The (112̄0) facet of MgCaLi₄Si₂ in R3m, no. 160 (thickness t = 9.0 Å) was studied in DFT-PBEsol, where its conduction band minimum below the vacuum level equals 3.27 eV.
Within DFT-PBEsol, a (001) film of HfO₂ (~8 Å thick, outermost Hf replaced by V) is found to have a conduction band minimum below the vacuum level of 4.14 eV.
The (112̄0) facet of ordered In₀.₂Ga₀.₆Al₀.₂P in R3m, no. 160 (thickness t = 3.9 Å) was studied in DFT-PBEsol, where its conduction band minimum below the vacuum level equals 3.82 eV.
The (010) surface of Cd3S2Se in Imm2 (12.6 Å film) was studied in SCAN, where its conduction band minimum below the vacuum level equals 4.44 eV.
Within DFT-r2SCAN, the (100) facet of Si₃C in Pmn2₁, no. 31 (thickness t = 10.0 Å) is found to have a conduction band minimum below the vacuum level of 4.42 eV.
Within WC, the (100) surface of SnSi2 in I41/amd (6.1 Å film, hydrogen-capped) is found to have a conduction band minimum below the vacuum level of 3.67 eV.
Within DFT (LDA), a sheet of 3R-MoSe₂ (thickness of 3 layers) (remark: doubtful) is found to have a conduction band minimum below the vacuum level of 4.36 eV.
The (112̄0) facet of InCu₂ScO₄ in P3̄m1, no. 164 (thickness t = 4.8 Å) was studied in DFT (LDA), where its conduction band minimum below the vacuum level equals 4.11 eV.
The (112̄0) facet of ordered Cd₀.₅Zn₀.₅Se₀.₅Te₀.₅ in R3m, no. 160 (thickness t = 8.6 Å) was studied in HSE06@PBE, where its conduction band minimum below the vacuum level equals 3.74 eV.
The (010) facet of PbNa₂O₂ in P2₁2₁2₁, no. 19 (thickness t = 13.5 Å) was studied in DFT-r2SCAN, where its conduction band minimum below the vacuum level equals 1.62 eV.
The (100) facet of tetragonal ZrO₂ (thickness t = 9.0 Å) was studied in DFT (LDA), where its conduction band minimum below the vacuum level equals 2.49 eV. In experiments on ZrO2 (phase not stated), the electron affinity is 2.5 eV.
The (10-10) surface of cinnabar HgTe in P3121 (10.4 Å film) was studied in DFT-PBEsol, where its conduction band minimum below the vacuum level equals 4.51 eV. When HgTe (F-43m) is measured, the electron affinity is 5.5 eV.
Within DFT-HSE06, the (100) facet of SnSi₂Ge₃ in I4̄m2, no. 119 (film thickness: 8.1 Å, termination: H) is found to have a conduction band minimum below the vacuum level of 3.23 eV.
Within r2SCAN+D3(BJ), a sheet of ordered W₀.₅Mo₀.₅Se₂ in Cm, no. 8 (1L nanosheet) is found to have a conduction band minimum below the vacuum level of 3.83 eV.
Within HSE06@PBE, a sheet of NbBiC₂ in R3m, no. 160 (1L nanosheet) (remark: doubtful) is found to have a conduction band minimum below the vacuum level of 4.58 eV.
A sheet of PtSnS₂Se₂ in P2/m, no. 10 (1L nanosheet) was studied in DFT (LDA), where its conduction band minimum below the vacuum level equals 5.02 eV.